DFT results

At the harmonic transition-state theory on RPBE//rev-vdW-DF2 level, the reaction MoO2Br2* + SiH3* → MoO2Br* + SiH3Br* on Si-terminated Mo3Si(110) (remark: close to its periodic image, so may depend on the cell's size; a lower path, on which other bonds change too, may exist) shows a 200 °C forward rate constant per site at unit coverages, log10(k/s⁻¹) of 4.5, a 300 °C forward rate constant per site at unit coverages, log10(k/s⁻¹) of 5.9, a 400 °C forward rate constant per site at unit coverages, log10(k/s⁻¹) of 6.9 and a log10 of the reverse rate constant in s⁻¹ at 300 °C, per site at unit coverages of 2.7.
According to HSE06 ΔSCF on r2SCAN+rVV10 geometries, an Al atom (in C2H7AlN; bonded to N and C, and to 2 N of the surface) of the adsorbed product of the step N-AlEt2* + NH3 → N-AlEt(NH2)* + C2H6 (earlier: AlEt3 monomer binds at N-H and loses Et as C2H6) on AlN(10-10), with one NH2 on each top Al and one H on each top N (coverage 1.08 per nm²) (remark: not checked against measurements; the product may have lower forms) has an Al 2p3/2 binding energy shift with respect to Al bound to 3 C in gas-phase triethylaluminum of -1.70 eV.
According to scalar-relativistic LDA, a pair of neutral Li and Kr atoms in vacuum (pair energy minus the sum of the isolated-atom energies, lowest state found) (remark: not checked against measurements) has an E_int at R = 0.1 Å of 7564.0 eV, an E_int at R = 0.125 Å of 5251.2 eV, an E_int at R = 0.15 Å of 3803.8 eV, an E_int at R = 0.2 Å of 2180.2 eV, an E_int at R = 0.25 Å of 1375.5 eV and an E_int at R = 0.3 Å of 937.5 eV.
According to ωB97M-V//r2SCAN+rVV10, the reaction Ru(tmm)(CO)3 → Ru(tmm)(CO)2* + CO (Ru(tmm)(CO)3 = tricarbonyl(trimethylenemethane)ruthenium) on 2×1 reconstruction of the Si0.5Ge0.5 (100) surface terminated with one hydrogen per dimerized atom (cell footprint 1.22 nm²) (remark: not checked against measurements; one random arrangement of the alloy) has a reaction energy to the adsorbed products, relative to the separated reactants of 0.06 eV, a reaction energy between isolated reactants and isolated products of 0.24 eV and a by-product desorption energy of 0.18 eV.
At the rev-vdW-DF2 level, the reaction Al(CH3)2F* → Al(CH3)2* + F* on W(110) shows a transition-state Al–F bond length for the bond being broken of 3.31 Å, a TS imaginary mode frequency with a frozen slab (absolute value) of 76 cm-1, a net atomic Bader charges summed over the adsorbate in the transition state of -0.35 e and a zero-point energy contribution to the forward activation barrier of 0.00 eV.
According to ωB97M-V//ωB97X-D3(BJ), gaseous NCl2Br (name: bromodichloroamine) has a proportion of Br 4p character in the MO containing the added electron in the highly elongated anion of 90 %, a proportion of N 2p character in the MO containing the added electron in the highly elongated anion of 5 % and a root-mean-square radius of the extra electron's orbital in the much stretched anion of 1.5 Å.
According to DFT-HSE06, O-deficient site (V_O) with 2 H added, close to the a-HfO2/a-In2O3 interface (5.4 Å deep in a-HfO2, measured from interface 1) (remark: one site in one model; a nearby site is lower; a lower state of another sort isn't counted; a lower structure may be missing; the passivant doesn't stay bonded at the defect; not checked against measurements) has an Eb relative to 2 free H atoms (positive if bound), EF at the VBM of a-In2O3 of 10.30 eV, an energy required to remove 2 H as free atoms, with EF at the mid-gap of amorphous In2O3 of 8.26 eV and an E_bind(2 H) referenced to free atoms, positive for binding, at EF = EC of a-In2O3 of 6.22 eV.
At the DFT-HSE06 level, a Zr substitutional on Hf (ZrHf) in ferroelectric orthorhombic hafnium oxide (minimum-energy configuration at every charge state) (remark: not checked against measurements) shows an Ω_rel for q = -1 with EF at the valence-band maximum of 3.3 Å³ and a relaxation volume in charge state -1 with the Fermi level at the conduction band minimum of 1.9 Å³.
According to DD-r2SCAN, substitutional Re (ReGe) in diamond-cubic germanium (Fd-3m, No. 227) (M_tot = 1 μ_B at q = 0, M_tot = 0 μ_B at q = -1) (remark: such values missed their lab check) has an emission FWHM at 0 K for electron capture in charge state 0 of 0.07 eV.
At the ωB97M-V//ωB97X-D3(BJ) level, removal of one neutral chlorine atom from CdCl2⁺ in vacuum to leave CdCl⁺ (remark: not checked against measurements) shows a ΔE_diss(0 K) of 1.15 eV.
According to r2SCAN+rVV10 on rescaled PBEsol geometries, the B step edge (close-packed, triangular microfacet) on the (111) face of iridium (Fm-3m, No. 225) (non-reconstructed (221) vicinal slab, 1 ML step height, 7.8 Å terrace width) (remark: this method missed its lab check) has a step formation energy E_step per unit cell along the step of 655 meV and a ledge energy per unit length of 240.6 meV/Å.
At the r2SCAN+rVV10 on rescaled r2SCAN geometries level, the V_Si–C complex in titanium monosilicide (Pnma, No. 62) (remark: not checked against measurements) shows a log10 of the vacancy-to-host-atom ratio at which half of the carbon is trapped at 100 °C of -35.7, a log10 of the vacancy-to-host-atom ratio at which half of the carbon is trapped at 400 °C of -20.2 and a log10 of the vacancy-to-host-atom ratio at which half of the carbon is trapped at 800 °C of -13.0.
According to rev-vdW-DF2//r2SCAN+rVV10, the reaction Ge2H6 → Ge2H5* + H* (with the H going to the surface's N or O, opening one of the surface's Si-N bonds) on amorphous Si2N2O surface terminated with 1.7 NH2, 3.4 OH and 3.4 NH groups per nm² (cell footprint 1.18 nm²) (remark: not checked against measurements; its edge-sharing tetrahedra may be unusually reactive; one patch of a glass that a learned potential made; the slab has a lower form) has a reaction energy to the adsorbed products, relative to the separated reactants of -0.04 eV.
At the rev-vdW-DF2//r2SCAN+rVV10 level, the reaction H(surface) + HI(g) → I(surface) + H2(g) on H-terminated Si(111) (one H per top Si atom) with 2.6 H per nm² replaced by I (simulation cell with a 1.15 nm² cross-section parallel to the surface) (remark: r2SCAN+rVV10 missed its lab check on metals) shows an avg. reaction energy, zero to current coverage of -1.00 eV and an avg. reaction energy, initial coverage 0.9 nm⁻², final coverage as stated of -1.00 eV.
At the transition-state theory on HSE06-D3(BJ)//r2SCAN+rVV10 level, the reaction [C2H5O]* + MoO2Cl2 → Cl* + [C2H5O]MoO2Cl at a full inhibitor layer of ethanol (bound by EtOH + OH* → C2H5O* + H2O; 3.4 per nm²) on amorphous WO3 with 4.1 × 10¹⁴ OH/cm² (model of W native oxide) (1.46 nm² supercell, gas pressure 10 Pa) (remark: not checked against measurements; from a constrained structure, not a true saddle; one patch of a glass that a learned potential made; the products lie above the transition state; with estimated vibrations) shows a log10 of the site-normalized net reaction rate in s⁻¹ at 250 °C, with competing channels neglected of -8.6, a log10 of the site-normalized net reaction rate in s⁻¹ at 400 °C, with competing channels neglected of -6.7 and a log10 of the site-normalized net reaction rate in s⁻¹ at 550 °C, with competing channels neglected of -5.5.
At the r2SCAN+rVV10//rev-vdW-DF2 level, the reaction Ru(chd)(CO)3* → Ru(CO)3* + chd* on Ru(10-15) (chd: 1,3-cyclohexadiene) (remark: the same calculation in rev-vdW-DF2 missed its lab check; it probably has a faster way to split; DFT didn't follow the whole path) shows a reaction barrier measured from the adsorbed reactant of 0.78 eV and a transition-state energy referenced to the vapour-phase reactant of -3.95 eV.
According to DFT-r2SCAN, an O atom (bonded to 1 In, 1 Ga and 1 Zn; 3.90 Å from the defect) at interstitial H (charge +1; as a hydroxyl; nearest metals Zn at 2.2 Å, Ga at 2.3 Å, In at 2.4 Å, In at 2.6 Å and Zn at 2.7 Å) in amorphous InGaZnO4 (remark: not checked against measurements; a learned potential made the glass; without the cell's charged background, about 0.2 eV higher per unit of positive charge; with the core hole its sign may differ) has an O 1s binding energy shift in the initial-state approximation, relative to the O mean in the pristine film of 0.04 eV and an initial-state O 1s core-level binding energy shift relative to the same atom in the defect-free structure of 0.03 eV.
At the optB86b-vdW level, a bilayer of WSSe (S-W-Se from the bottom) on MoSe2 sliding from AbA BcB to AbA CaC stacking (site order bottom to top, uppercase = anion, coherently strained layers) (remark: not checked against measurements; sensitive to the choice of valence shells) shows an interlayer binding energy (in AbA BcB stacking) of 25.15 meV/Å², a sliding barrier (out of AbA BcB stacking) of 19.09 meV per unit cell, a sliding barrier per area (out of AbA BcB stacking) of 2.076 meV/Å², a sliding energy barrier from AbA CaC stacking of 13.38 meV per unit cell and a peak interlayer shear stress (out of AbA BcB stacking) of 537 MPa.
According to DFT (LDA), Y-substituted Al0.67Sc0.33N in the layered hexagonal phase, kept flat, with Y at 4.17% cation-site occupancy (relaxed lattice parameters and positions (zero stress), one Al30Sc16Y2N48 SQS, no configurational averaging) (remark: not checked against measurements) has an a of 3.433 Å and a cell parameter c of 4.279 Å.
According to one-shot HSE06 on r2SCAN+rVV10 orbitals and geometries, an m-ZrO2 (101) slab in vacuum (P21/c, 5 cation layers) (zero adsorbate coverage) (remark: not checked against measurements; the k-mesh can miss a band edge) has an average bulk-based EA of the two surfaces of 1.88 eV.
At the DFT-PBEsol level, F on O's site in a stack of amorphous SiO2 between Pt(111) electrodes (2.2 Å from the electrode's outer plane at interface 1, at a site bonded to 2 Pt + 1 Si, 9.9×10¹³ per cm²) (remark: one site in one model; includes a wider rearrangement of the stack; only its sign was checked against measurements) shows an electron injection barrier shift (positive = EWF increase) of -0.13 eV.
At the DFT-r2SCAN level, β-Ga2O3 (C2/m) with S on 5.56% of the O sites (3.2×10²¹ cm⁻³) (periodic array of neutral dopants, site beside 3 Ga (1 of them tetrahedral), at the undoped r2SCAN lattice, no spin-orbit coupling) (remark: not checked against measurements) shows a v_doped/v_undoped (conduction band velocity, supercell folding corrected, at the filling level for one electron per dopant) of 0.98, a conduction-band unfolding weight at the nominal Fermi energy for one electron per impurity of 91 %, a S-projected weight of the conduction band at the EF expected for one electron per dopant of 3.1 % and a pre-doping CB weight on the replaced atom at EF for 1 e⁻ per dopant of 3.3 %.
According to transition-state theory on HSE06-D3(BJ)//r2SCAN+rVV10, tricarbonyl(2,3-dimethylbutadiene)ruthenium adsorbed on w-CoO(0001) with a bridging OH density of 5.7 × 10¹⁴ cm⁻² (Co native oxide model) (cell footprint 1.40 nm²) (remark: not checked against measurements) has an Arrhenius activation energy Ea,des for desorption of the intact molecule, T = 250 °C of 0.68 eV, a base-10 logarithm of the rate constant for desorption of the intact molecule in s⁻¹ at 150 °C of 9.7, a base-10 logarithm of the rate constant for desorption of the intact molecule in s⁻¹ at 250 °C of 11.3, a base-10 logarithm of the rate constant for desorption of the intact molecule in s⁻¹ at 350 °C of 12.3 and a base-10 logarithm of the rate constant for desorption of the intact molecule in s⁻¹ at 450 °C of 13.1.
At the DFT-r2SCAN level, C on Si's site near the interface of SiO2 on 4H-SiC(1-100) (1.1 Å into the 4H-SiC from interface 1, at a site bonded to 3 C + 1 O) (remark: one site in one model; includes a wider rearrangement of the stack; its rebonding leaves an atom further out short of a bond; the same calculation in HSE06 missed its lab check) shows an effective correlation energy U_eff at charge state +1 of 0.00 eV.